- Rb2Na2BaP2 (space group R-3m): r2SCAN+rVV10 static k value 15.2
- BiH3F6 (space group R3, rhombohedral): hybrid DFT (HSE06) static k value 5.5
- GdFeO3-type NaPaO3: DFT (r2SCAN) static k value 19.9
- AgAlI4 (space group I-4, tetragonal): r2SCAN+rVV10 static k value 5.4
- RaPb2Cl6 (space group P-3m1, trigonal): r2SCAN+rVV10 static k value 27.7
- KBe2(BO3)F2 (space group R-3c): r2SCAN+rVV10 static k value 5.0
- NaC4N3 (space group P-1, triclinic): DFT (r2SCAN) static k value 3.9
- Y3ScO6 (space group Ia-3, cubic): DFT (r2SCAN) static k value 14.5